PbLaO2Cl (space group P21/m, monoclinic), substitutional Ba on the La site (BaLa), 1 out of 6 / r2SCAN+rVV10 / net spin moment of the cell 1 μB / largest spin moment on one atom 0.227 μB
Li2RhO2F (space group P-3m1), neutral F vacancy, 54-atom cell / PBEsol / net spin moment of the cell 0.910 μB / largest spin moment on one atom 0.074 μB
red lead (Pb3O4), substitutional Bi on the Pb site (BiPb) (6-fold site), 1 out of 12 / TASK / net spin moment of the cell 0.999 μB / largest spin moment on one atom 0.167 μB
AlNiScO4 (space group Imma, orthorhombic), neutral Ni vacancy (VNi), cell size N_atoms = 28 / PBEsol (remark: not the ground state) / net spin moment of the cell 4 μB / largest spin moment on one atom 1.471 μB
AlIn2N3 (space group R3, rhombohedral), substitutional C on the N site (CN) (site 2 of 4), 1 out of 24 / r2SCAN+D4 / net spin moment of the cell 1 μB / largest spin moment on one atom 0.328 μB
NiCoCa2N2 (space group Pmmm, orthorhombic), substitutional Ir on the Co site (IrCo), 1 out of 4 / HSE06 (remark: doubtful: the cells may be in different spin or electronic states, so their differences needn't come from the stated change) / net spin moment of the cell 4 μB / largest spin moment on one atom 1.779 μB
PtHfSi (space group Pnma, orthorhombic), substitutional Mn on the Si site (MnSi), 1 out of 8 / r2SCAN+rVV10 (remark: doubtful: the moment doesn't fit the electron count, so bands are partly filled on this k-mesh) / net spin moment of the cell 3.155 μB / largest spin moment on one atom 3.633 μB
InSc5N6 (space group Pmmm, orthorhombic), neutral Sc vacancy (VSc) (site 2 of 3), cell size N_atoms = 48 / LDA (remark: doubtful: the moment doesn't fit the electron count, so bands are partly filled on this k-mesh) / net spin moment of the cell 0.609 μB / largest spin moment on one atom 0.101 μB
Ni2Mg (space group Fd-3m, cubic), substitutional Co on the Ni site (CoNi), 1 out of 16 / HSE06 (remark: doubtful) / net spin moment of the cell 9.903 μB
FeRb2I4 (space group P21, monoclinic), substitutional Te on the I site (TeI) (site 1 of 4), 1 out of 16 / r2SCAN / net spin moment of the cell 17 μB / largest spin moment on one atom 3.670 μB
CrCaF5 (space group C2/c, monoclinic), substitutional O on the F site (OF) (site 2 of 3), 1 out of 20 / PBEsol / net spin moment of the cell 11 μB / largest spin moment on one atom 2.465 μB
Sc2I3 (space group C2/m, monoclinic), neutral I vacancy (VI) (site 1 of 3), cell size N_atoms = 30 / r2SCAN+D3(BJ) / net spin moment of the cell 1 μB / largest spin moment on one atom 0.256 μB
Sc6WO12 (space group R-3, no. 148), Sc-site Na, 16.7% Na substitution / PBEsol / net spin moment of the cell 2 μB / largest spin moment on one atom 0.449 μB
Pd3NiS4 (space group P42/m), neutral Ni vacancy, 32-atom cell / PBEsol (remark: doubtful) / net spin moment of the cell 0.312 μB / largest spin moment on one atom 0.031 μB
Sc2Ba2O5 (space group Pbam, orthorhombic), substitutional Cs on the Ba site (CsBa), 1 out of 8 / PBEsol (remark: doubtful: the moment doesn't fit the electron count, so bands are partly filled on this k-mesh) / net spin moment of the cell 0.778 μB / largest spin moment on one atom 0.155 μB
ZnSc3N (space group Imma, orthorhombic), neutral Zn antisite on the N site (ZnN), cell size N_atoms = 30 / N12 (remark: doubtful) / net spin moment of the cell 0.129 μB / largest spin moment on one atom 0.012 μB
Zn2MgSeTe2 (space group P3m1, trigonal), neutral H interstitial (H_i), cell size N_atoms = 24 / optB88-vdW (remark: doubtful) / net spin moment of the cell 0.145 μB / largest spin moment on one atom 0.020 μB
K2TiWN4 (space group I-4), neutral Ti-on-W antisite, 40-atom cell / TM / net spin moment of the cell 1.998 μB / largest spin moment on one atom 0.213 μB
Sn3Br2I4 (space group P-3m1), neutral Li interstitial, 36-atom cell / DD-r2SCANH (remark: doubtful) / net spin moment of the cell 0.000 μB / largest spin moment on one atom 0.040 μB
BiSrO2Cl (space group P21/m, monoclinic), neutral Cl vacancy (VCl), cell size N_atoms = 30 / PBEsol / net spin moment of the cell 1 μB / largest spin moment on one atom 0.031 μB
rocksalt YN, substitutional Ce on the Y site (CeY), 1 out of 16 / HSE06 (remark: doubtful: the run may have ended in a false, metastable or unconverged electronic or spin state) / net spin moment of the cell 0.000 μB / largest spin moment on one atom 0.000 μB
CrLaF6 (space group Fm-3m, cubic), substitutional S on the F site (SF), 1 out of 24 / PBEsol+U (remark: doubtful) / net spin moment of the cell 11 μB / largest spin moment on one atom 2.818 μB
epsilon-InSe (space group P-6m2, #187), substitutional Re on the Se site (site 1 of 2), substituted fraction x = 1/16 / vdW-DF-C09 / net spin moment of the cell 3 μB / largest spin moment on one atom 2.507 μB
ZnTe, substitutional Ni on the Zn site (NiZn), 1 out of 27 / DSH / net spin moment of the cell 2 μB / largest spin moment on one atom 1.785 μB
VAlSrO5 (space group C2/c, monoclinic), neutral vanadium antisite on the Sr site, cell size N_atoms = 32 / r2SCAN / net spin moment of the cell 3 μB
AlRuCrHf (space group F-43m, cubic), substitutional Ti on the Cr site (TiCr), 1 out of 8 / r2SCAN+rVV10 / net spin moment of the cell 22 μB / largest spin moment on one atom 3.268 μB
MnAg2GeS4 (space group I-4, tetragonal), substitutional As on the S site (AsS), 1 out of 16 / PBEsol / net spin moment of the cell 1 μB / largest spin moment on one atom 3.973 μB
In4P3Sb (space group P1, triclinic), neutral In vacancy (VIn) (site 1 of 4), cell size N_atoms = 32 / PBEsol+D3(BJ) (remark: doubtful: the moment doesn't fit the electron count, so bands are partly filled on this k-mesh) / net spin moment of the cell 0.865 μB / largest spin moment on one atom 0.150 μB
O1-NiO2 (space group P-3m1), Sc substituting for Ni, 1 in 9 / rVV10 (remark: doubtful) / net spin moment of the cell 0.105 μB / largest spin moment on one atom 0.012 μB
Sc3InAl4N8 (space group Pm), O substituting for N (site 3 of 8), 6.25% O / PBEsol (remark: doubtful) / net spin moment of the cell 0.165 μB / largest spin moment on one atom 0.017 μB
Fr2LuAgBr6 (space group Fm-3m), neutral H interstitial, 30-atom cell / r2SCAN / net spin moment of the cell 1 μB
Ga8Te3Se5 (space group P3m1, trigonal), substitutional P on the Se site (PSe) (site 5 of 5), with 6.67% phosphorus / r2SCAN+D3(BJ) (remark: doubtful: the moment doesn't fit the electron count, so bands are partly filled on this k-mesh) / net spin moment of the cell 0.582 μB / largest spin moment on one atom 0.091 μB